Simulation summary

| Crystal | Space group | Case | Theory | Remark | Result |
|---|---|---|---|---|---|
| Co₂Mn | Fd-3m | - | OFR2 | - | computed bandgap energy 0.00 eV |
| Ag4InGa | C2/m | 2 + 2 superlattice | MACE-MPA-0 (machine-learned potential) | - | heat of formation -0.04 eV/atom |
| Cu6TiIn | P21/m | 2 + 2 superlattice | PBEsol | - | near-Fermi-level density of states (DOS, window half-width ≈ 0.4 eV) 0.402 states/eV per atom |
| VGe2 | I4/mmm | - | HSE06 | - | near-Fermi-level density of states (DOS, window half-width ≈ 0.4 eV) 0.336 states/eV per atom |
| Ag₃Cu₃Ti₂ | Pmm2 | 1:1 superlattice | MS0 | doubtful: it includes the strain energy of another functional's geometry | heat of formation -0.01 eV/atom |
| BiGa₂Sb | P-4m2 | 1:1 superlattice | r2SCAN | - | V/N 30.4 Å³ per atom |
| Cu₂GaInO₄ | R-3m | 2:2 superlattice | PBEsol | - | electron effective mass 0.50 m_0 |
| GeIr₄Sc₂Sn | P4/nmm | 2:2 superlattice | HSE06 | doubtful: it includes the strain energy of another functional's geometry | heat of formation -0.87 eV/atom |
| BCRu | P2₁/m | 2:2 superlattice | r2SCAN | - | near-Fermi-level density of states (DOS, window half-width ≈ 0.4 eV) 0.398 states/eV per atom |
| La2Au8InAg | P-4m2 | 2 + 2 superlattice | HSE06 | - | computed bandgap energy 0.00 eV |
| Cd₂KNaSb₂ | P-3m1 | - | PBEsol | - | near-Fermi-level density of states (DOS, window half-width ≈ 0.4 eV) 0.115 states/eV per atom |
| Al₂Ni₂Ti | R3m | - | optPBE-vdW | - | near-Fermi-level density of states (DOS, window half-width ≈ 0.4 eV) 0.768 states/eV per atom |
| CrFeGaRu | F-43m | - | PBEsol | - | computed bandgap energy 0.00 eV |
| PdRuY | Imma | - | PBEsol | - | a-axis length 5.023 Å; cell parameter along the b axis 5.343 Å; lattice parameter c 7.891 Å; density ρ 9.296 g/cm³; mean nearest-neighbour distance 2.727 Å; mean separation ⟨d⟩ between yttrium and its 16 closest neighbors 3.153 Å |
| AgAlGaS3Br | Pm | 2 + 2 superlattice | r2SCAN | - | harmonic average of the effective mass of holes over crystal directions 0.937 m_0 |
| ordered Mo₁.₅W₁.₅Ge | R32 | 1:1 superlattice | LAK | - | near-Fermi-level density of states (DOS, window half-width ≈ 0.4 eV) 0.460 states/eV per atom |